Relaxed structures from a DFT study of interstitial Li at the Si core of the 90° Shockley partial in SiC (F-43m)

They can include metastable forms and reference structures, such as a clean host or a free molecule. Learned potentials proposed many of the starting structures, and made any amorphous part.

The defect in the dipole's cell (C288LiSi288, charge -1), relaxed in r2SCAN:
577
Lattice="15.0888 -15.1411 0.0158 16.9147 15.1411 -0.0209 0 0 12.3218" pbc="T T T"
C 12.052 -10.417 0.01
Si 13.833 -9.778 0.009
C 8.442 -7.884 0.018
C 13.82 -7.886 0.008
Si 15.605 -7.252 0.007
C 15.643 -5.365 0.007
C 20.924 -5.378 0.006
Si 22.696 -4.783 0.022
Si 6.593 -4.713 0.014
Si 12.099 -4.73 0.01
Si 17.429 -4.73 0.004
C 22.751 -2.899 0.024
C 27.844 -2.918 0.007
C 6.5 -2.816 0.011
C 12.22 -2.841 0.017
C 17.539 -2.843 0.003
Si 2.87 -2.197 0.011
Si 14.055 -2.201 0.01
C 2.612 -0.308 0.031
C 14.303 -0.315 0.007
Si 0.806 0.323 0.003
Si 6.048 0.363 0.009
C 16.286 2.215 -0.001
C 27.265 2.157 0.005
Si 18.086 2.844 -0.004
Si 29.04 2.83 -0.007
Si 12.842 2.905 0.001
C 18.158 4.737 0.001
C 23.549 4.683 0.029
C 12.872 4.768 0.006
Si 25.349 5.33 0.005
Si 14.638 5.378 0.003
Si 19.952 5.354 0.005
C 9.34 7.243 -0.003
C 14.638 7.256 0.006
C 19.967 7.255 0.003
Si 11.105 7.852 0.019
Si 16.403 7.887 0
Si 21.755 7.883 0.008
C 11.081 9.714 0.047
C 16.363 9.776 -0.004
C 21.726 9.787 -0.003
Si 12.827 10.354 0.005
Si 18.127 10.408 -0.007
C 18.028 12.299 -0.016
Si 14.468 12.907 -0.018
Si 23.54 2.757 0.065
Si 24.52 -2.323 0.171
Si 10.982 0.524 0.182
C 25.056 -0.499 0.606
Si 8.826 0.498 1.157
C 26.59 -0.495 1.316
C 13.05 -12.936 1.546
Si 14.81 -12.294 1.549
C 14.736 -10.407 1.548
C 20.03 -10.366 1.528
Si 16.502 -9.768 1.547
C 11.128 -7.89 1.548
C 16.488 -7.885 1.546
C 21.774 -7.879 1.538
Si 18.257 -7.245 1.543
C 18.289 -5.367 1.544
C 7.547 -5.304 1.549
Si 9.367 -4.678 1.518
Si 14.773 -4.73 1.548
Si 20.062 -4.748 1.546
C 20.148 -2.866 1.54
C 9.401 -2.75 1.46
Si 11.344 -2.155 1.528
Si 16.7 -2.201 1.544
C 22.172 -0.38 1.491
C 16.943 -0.316 1.528
Si 18.764 0.315 1.498
Si 30.17 0.312 1.51
C 3.26 2.23 1.531
C 13.657 2.222 1.543
C 18.965 2.203 1.53
C 8.455 2.313 1.455
Si 20.795 2.806 1.534
Si 4.98 2.907 1.515
Si 15.437 2.851 1.542
Si 10.207 2.952 1.53
C 15.501 4.739 1.543
C 20.849 4.712 1.543
C 26.242 4.665 1.54
C 10.222 4.797 1.538
Si 6.695 5.407 1.508
Si 11.995 5.381 1.546
Si 17.281 5.368 1.542
C 17.293 7.262 1.541
Si 13.75 7.872 1.547
Si 19.073 7.89 1.541
C 13.714 9.749 1.549
C 19.04 9.788 1.536
Si 15.462 10.394 1.536
Si 20.819 10.427 1.537
C 15.369 12.28 1.523
Si 17.107 12.93 1.523
C 16.885 14.821 1.517
Si 11.128 -9.805 1.552
Si 12.928 -7.257 1.552
Si 23.545 -7.291 1.55
Si 7.543 -7.238 1.56
C 12.967 -5.36 1.554
C 23.54 -5.444 1.559
Si 25.29 -4.838 1.625
C 3.819 -2.814 1.557
C 14.887 -2.84 1.554
Si 21.92 -2.268 1.554
Si 26.963 -2.33 1.554
Si 5.599 -2.148 1.577
C 5.342 -0.258 1.606
C 11.783 -0.299 1.611
Si 3.478 0.345 1.56
Si 13.529 0.33 1.572
Si 26.264 2.728 1.553
Si 22.653 5.328 1.569
C 11.99 7.244 1.557
C 22.666 7.251 1.55
C 25.262 -2.995 1.715
C 24.382 2.108 1.657
Si 23.918 0.234 1.869
C 9.102 -0.282 2.885
Si 8.599 -2.113 3.031
C 29.276 -0.337 3.01
Si 21.338 0.272 3.02
Si 27.398 0.265 2.963
Si 7.582 2.946 3.01
C 7.581 4.8 3.039
C 15.713 -12.926 3.087
Si 17.461 -12.284 3.09
C 12.048 -10.423 3.089
C 17.393 -10.402 3.085
Si 13.831 -9.782 3.088
Si 19.146 -9.756 3.079
C 8.441 -7.886 3.097
C 13.821 -7.89 3.088
C 19.129 -7.886 3.082
Si 15.604 -7.254 3.086
Si 20.891 -7.269 3.08
Si 10.237 -7.234 3.087
C 15.643 -5.367 3.086
C 20.901 -5.414 3.085
C 10.258 -5.309 3.076
Si 22.666 -4.843 3.092
Si 12.081 -4.709 3.09
Si 17.428 -4.73 3.084
Si 6.652 -4.643 3.096
C 22.675 -3.017 3.09
C 27.847 -2.904 3.102
C 12.164 -2.808 3.098
C 17.537 -2.847 3.083
C 6.642 -2.673 3.093
Si 2.863 -2.198 3.09
Si 14.033 -2.191 3.094
Si 19.323 -2.219 3.078
C 2.624 -0.306 3.084
C 14.313 -0.313 3.119
C 19.549 -0.331 3.058
Si 0.82 0.324 3.068
Si 16.115 0.322 3.09
Si 10.879 0.35 3.1
C 11.02 2.24 3.061
C 16.292 2.213 3.08
C 21.66 2.159 3.097
C 27.24 2.162 3.065
C 5.825 2.35 3.063
Si 18.092 2.842 3.075
Si 29.028 2.82 3.06
Si 12.8 2.854 3.078
C 12.851 4.736 3.084
C 18.163 4.738 3.079
C 23.546 4.682 3.129
Si 25.349 5.327 3.087
Si 9.345 5.4 3.074
Si 14.625 5.363 3.083
Si 19.959 5.358 3.083
C 14.631 7.246 3.085
C 9.338 7.252 3.082
C 19.978 7.266 3.08
Si 11.108 7.847 3.103
Si 16.399 7.881 3.081
Si 21.771 7.902 3.086
C 11.09 9.699 3.129
C 16.36 9.771 3.077
C 21.762 9.828 3.076
Si 12.826 10.357 3.094
Si 18.123 10.405 3.074
C 18.023 12.296 3.064
Si 14.463 12.916 3.055
Si 6.018 0.5 3.212
Si 23.53 2.759 3.186
Si 24.354 -2.347 3.268
C 23.846 -0.514 3.731
Si 8.113 0.508 4.246
C 22.306 -0.5 4.405
C 26.733 -0.382 4.548
C 8.441 2.319 4.546
C 13.035 -12.939 4.621
Si 14.804 -12.299 4.626
C 14.732 -10.411 4.628
C 20.028 -10.362 4.627
Si 11.146 -9.781 4.631
Si 16.499 -9.771 4.625
C 11.137 -7.876 4.626
C 16.485 -7.888 4.625
C 21.776 -7.879 4.62
Si 23.545 -7.281 4.637
Si 7.543 -7.234 4.639
Si 12.932 -7.249 4.625
Si 18.254 -7.249 4.622
C 12.969 -5.355 4.624
C 18.284 -5.373 4.624
C 23.542 -5.428 4.645
C 7.549 -5.302 4.635
Si 20.056 -4.76 4.622
Si 9.364 -4.668 4.625
Si 14.774 -4.729 4.627
C 20.135 -2.889 4.621
C 3.806 -2.831 4.623
C 14.887 -2.844 4.626
C 9.402 -2.737 4.624
Si 21.903 -2.325 4.612
Si 26.957 -2.273 4.632
Si 16.699 -2.201 4.621
Si 5.574 -2.147 4.628
C 16.947 -0.317 4.625
Si 3.417 0.336 4.642
Si 13.449 0.34 4.648
Si 18.745 0.318 4.606
Si 30.149 0.309 4.569
C 3.253 2.23 4.619
C 13.643 2.222 4.622
C 18.954 2.208 4.618
Si 15.432 2.846 4.619
Si 20.776 2.822 4.622
Si 26.335 2.807 4.637
Si 4.977 2.912 4.615
Si 10.2 2.901 4.599
C 15.498 4.736 4.622
C 20.842 4.723 4.628
C 26.277 4.71 4.622
C 10.217 4.766 4.609
Si 22.647 5.34 4.649
Si 6.698 5.402 4.591
Si 11.989 5.369 4.627
Si 17.279 5.365 4.619
C 11.988 7.235 4.638
C 17.291 7.258 4.62
C 22.665 7.26 4.631
Si 13.75 7.865 4.627
Si 19.071 7.886 4.62
C 13.716 9.741 4.628
C 19.037 9.781 4.614
Si 15.462 10.395 4.616
Si 20.815 10.42 4.614
C 15.368 12.286 4.602
Si 17.107 12.931 4.601
C 16.886 14.824 4.581
Si 25.299 -4.826 4.684
C 25.277 -2.975 4.74
Si 11.299 -2.156 4.656
C 5.163 -0.282 4.676
C 11.579 -0.27 4.699
C 24.555 2.141 4.742
Si 24.986 0.26 4.954
C 7.827 -0.281 5.965
Si 21.512 0.262 6.05
Si 8.324 -2.137 6.094
C 19.639 -0.335 6.104
C 29.359 -0.34 6.125
Si 27.564 0.264 6.081
C 21.691 2.161 6.138
C 5.872 2.259 6.141
Si 7.588 2.935 6.098
C 7.579 4.79 6.126
Si 9.346 5.389 6.147
C 18.028 12.299 6.145
Si 14.468 12.907 6.143
C 15.705 -12.927 6.168
Si 17.452 -12.281 6.167
C 12.052 -10.416 6.171
C 17.392 -10.396 6.166
Si 13.833 -9.778 6.169
Si 19.143 -9.736 6.158
C 8.442 -7.882 6.179
C 13.821 -7.886 6.167
C 19.134 -7.866 6.161
Si 15.605 -7.252 6.166
Si 10.238 -7.243 6.166
Si 20.902 -7.248 6.159
C 15.644 -5.366 6.166
C 20.924 -5.377 6.166
C 10.27 -5.329 6.154
Si 22.696 -4.783 6.183
Si 6.601 -4.698 6.173
Si 12.092 -4.717 6.164
Si 17.429 -4.73 6.164
C 22.752 -2.899 6.185
C 27.844 -2.918 6.168
C 6.526 -2.802 6.168
C 12.197 -2.827 6.163
C 17.539 -2.844 6.162
Si 2.871 -2.197 6.17
Si 14.038 -2.2 6.164
Si 19.334 -2.216 6.153
C 2.61 -0.309 6.186
C 14.3 -0.315 6.166
Si 0.805 0.322 6.161
Si 16.101 0.325 6.153
Si 6.049 0.365 6.17
C 16.284 2.214 6.16
C 27.265 2.157 6.166
C 11.074 2.34 6.156
Si 18.085 2.844 6.156
Si 23.54 2.757 6.226
Si 29.04 2.83 6.154
Si 12.832 2.896 6.162
C 18.158 4.737 6.162
C 23.549 4.684 6.19
C 12.869 4.762 6.167
Si 25.35 5.331 6.166
Si 14.635 5.375 6.164
Si 19.952 5.355 6.166
C 9.339 7.242 6.158
C 14.637 7.255 6.167
C 19.969 7.256 6.164
Si 11.105 7.851 6.18
Si 16.403 7.886 6.161
Si 21.757 7.887 6.168
C 11.081 9.714 6.208
C 16.363 9.775 6.157
C 21.732 9.792 6.158
Si 12.826 10.354 6.166
Si 18.127 10.408 6.153
Si 24.52 -2.323 6.332
Si 10.92 0.492 6.301
C 25.056 -0.499 6.767
Si 8.822 0.506 7.328
C 26.591 -0.494 7.477
C 9.41 -2.733 7.615
C 8.447 2.32 7.627
C 13.049 -12.936 7.707
Si 14.81 -12.294 7.709
C 14.736 -10.407 7.708
C 20.027 -10.36 7.686
Si 11.128 -9.804 7.712
Si 16.502 -9.768 7.707
C 11.128 -7.889 7.709
C 16.488 -7.885 7.706
C 21.773 -7.876 7.696
Si 12.928 -7.257 7.709
Si 23.545 -7.29 7.71
Si 7.544 -7.234 7.72
Si 18.257 -7.245 7.703
C 12.968 -5.36 7.706
C 18.289 -5.367 7.704
C 23.54 -5.444 7.72
C 7.549 -5.299 7.71
Si 9.368 -4.667 7.674
Si 14.773 -4.73 7.705
Si 20.062 -4.748 7.706
C 20.148 -2.866 7.701
C 3.822 -2.813 7.716
C 14.886 -2.84 7.706
Si 21.921 -2.268 7.714
Si 26.963 -2.33 7.715
Si 11.344 -2.156 7.684
Si 16.7 -2.201 7.701
Si 5.604 -2.147 7.724
C 22.173 -0.379 7.651
C 16.942 -0.316 7.688
Si 3.467 0.346 7.715
Si 13.517 0.329 7.723
Si 18.764 0.315 7.659
Si 30.17 0.312 7.671
C 3.254 2.231 7.689
C 13.654 2.22 7.704
C 18.965 2.204 7.69
Si 26.264 2.728 7.713
Si 20.795 2.807 7.695
Si 4.972 2.915 7.666
Si 10.204 2.949 7.684
Si 15.435 2.85 7.702
C 15.5 4.739 7.704
C 20.849 4.712 7.704
C 26.243 4.666 7.7
C 10.221 4.796 7.699
Si 22.654 5.329 7.729
Si 6.692 5.412 7.661
Si 11.994 5.38 7.705
Si 17.28 5.368 7.702
C 11.99 7.243 7.718
C 17.293 7.261 7.702
C 22.667 7.253 7.711
Si 13.75 7.872 7.708
Si 19.073 7.89 7.702
C 13.714 9.749 7.709
C 19.041 9.789 7.697
Si 15.462 10.394 7.697
Si 20.82 10.428 7.696
C 15.369 12.28 7.684
Si 17.106 12.93 7.683
C 16.885 14.822 7.677
Si 25.29 -4.837 7.786
C 5.323 -0.258 7.759
C 11.767 -0.302 7.751
C 24.383 2.109 7.818
C 25.262 -2.995 7.876
Si 23.918 0.234 8.03
C 9.085 -0.266 9.085
Si 27.399 0.265 9.124
C 15.711 -12.926 9.248
C 12.048 -10.423 9.25
C 17.393 -10.401 9.246
Si 13.831 -9.782 9.248
Si 19.145 -9.754 9.239
C 13.821 -7.89 9.247
C 19.128 -7.884 9.243
Si 15.604 -7.254 9.246
Si 20.891 -7.267 9.24
Si 10.237 -7.234 9.247
C 15.643 -5.367 9.246
C 20.901 -5.413 9.246
C 10.259 -5.305 9.235
Si 12.088 -4.723 9.244
Si 17.429 -4.73 9.244
C 12.188 -2.823 9.243
C 17.537 -2.847 9.241
Si 2.863 -2.198 9.247
Si 14.05 -2.193 9.248
Si 19.323 -2.219 9.239
Si 8.574 -2.128 9.169
C 2.62 -0.305 9.245
C 19.549 -0.332 9.218
C 29.277 -0.337 9.171
Si 0.817 0.324 9.229
Si 16.116 0.322 9.248
Si 21.339 0.272 9.18
Si 10.901 0.372 9.231
C 11.022 2.246 9.222
C 16.293 2.213 9.24
C 27.241 2.162 9.225
C 5.808 2.367 9.219
Si 18.092 2.843 9.235
Si 29.028 2.82 9.221
Si 12.804 2.858 9.238
Si 7.566 2.974 9.16
C 12.852 4.738 9.245
C 18.164 4.738 9.24
C 7.575 4.817 9.198
Si 25.35 5.327 9.247
Si 9.344 5.404 9.233
Si 14.626 5.364 9.244
Si 19.959 5.358 9.244
C 14.631 7.246 9.246
C 9.338 7.255 9.243
C 19.978 7.266 9.241
Si 16.399 7.882 9.242
Si 21.771 7.901 9.246
C 16.36 9.771 9.237
C 21.762 9.828 9.237
Si 18.123 10.405 9.234
C 18.024 12.296 9.224
Si 14.463 12.916 9.216
Si 17.459 -12.283 9.25
C 8.442 -7.885 9.258
Si 22.666 -4.842 9.253
Si 6.651 -4.646 9.255
C 22.674 -3.017 9.25
C 27.847 -2.904 9.263
C 6.639 -2.672 9.253
C 14.31 -0.313 9.273
Si 5.956 0.515 9.349
C 21.66 2.16 9.258
Si 23.53 2.759 9.347
C 23.547 4.683 9.29
Si 11.109 7.848 9.263
C 11.09 9.7 9.29
Si 12.826 10.357 9.255
Si 24.354 -2.346 9.429
C 23.846 -0.514 9.892
Si 8.005 0.587 10.35
C 22.306 -0.5 10.566
C 26.733 -0.381 10.709
Si 30.149 0.31 10.73
C 8.424 2.349 10.7
C 16.887 14.824 10.744
C 13.035 -12.939 10.783
Si 14.804 -12.299 10.788
C 14.732 -10.41 10.789
C 20.027 -10.358 10.79
Si 11.146 -9.782 10.791
Si 16.5 -9.771 10.787
C 11.138 -7.877 10.786
C 16.485 -7.887 10.787
C 21.775 -7.875 10.782
Si 12.934 -7.252 10.786
Si 23.545 -7.28 10.798
Si 7.544 -7.237 10.8
Si 18.254 -7.249 10.784
C 12.972 -5.359 10.785
C 18.284 -5.373 10.786
C 23.542 -5.427 10.806
C 7.55 -5.301 10.796
Si 20.056 -4.761 10.784
Si 25.299 -4.826 10.845
Si 9.368 -4.677 10.787
Si 14.777 -4.731 10.788
C 20.134 -2.889 10.782
C 3.803 -2.832 10.783
C 14.892 -2.845 10.787
C 9.403 -2.74 10.79
Si 21.903 -2.325 10.773
Si 26.957 -2.273 10.793
Si 11.393 -2.215 10.81
Si 16.703 -2.201 10.782
Si 5.565 -2.148 10.785
C 5.156 -0.281 10.837
C 16.946 -0.317 10.784
Si 3.408 0.337 10.807
Si 13.466 0.342 10.806
Si 18.745 0.318 10.766
C 3.249 2.23 10.781
C 13.645 2.223 10.783
C 18.954 2.209 10.779
Si 15.436 2.848 10.78
Si 20.776 2.821 10.782
Si 26.335 2.807 10.798
Si 4.97 2.919 10.778
Si 10.196 2.905 10.757
C 15.499 4.737 10.783
C 20.843 4.723 10.789
C 26.277 4.71 10.783
C 10.216 4.768 10.77
Si 22.647 5.34 10.81
Si 6.695 5.409 10.754
Si 11.989 5.371 10.787
Si 17.281 5.365 10.78
C 11.988 7.236 10.799
C 17.292 7.258 10.781
C 22.665 7.259 10.792
Si 13.75 7.866 10.788
Si 19.071 7.885 10.781
C 13.716 9.741 10.788
C 19.036 9.781 10.774
Si 15.462 10.395 10.776
Si 20.813 10.418 10.774
C 15.368 12.286 10.763
Si 17.107 12.931 10.762
C 25.277 -2.974 10.901
C 11.591 -0.28 10.858
C 24.555 2.141 10.903
Li 9.63 -0.748 11.05
Si 24.986 0.26 11.115
C 7.836 -0.288 12.092
Si 21.511 0.262 12.211
Si 27.564 0.264 12.242
C 15.706 -12.927 12.33
Si 17.453 -12.281 12.332
C 17.392 -10.396 12.328
Si 19.144 -9.737 12.323
C 19.134 -7.867 12.324
Si 10.239 -7.247 12.327
Si 20.902 -7.248 12.323
C 10.273 -5.332 12.316
Si 8.277 -2.198 12.303
Si 19.334 -2.215 12.315
C 19.638 -0.335 12.265
C 29.359 -0.34 12.286
Si 16.106 0.327 12.315
C 21.691 2.16 12.299
C 5.873 2.258 12.3
C 11.081 2.356 12.316
Si 7.584 2.946 12.263
C 7.577 4.796 12.289
Si 9.346 5.391 12.309
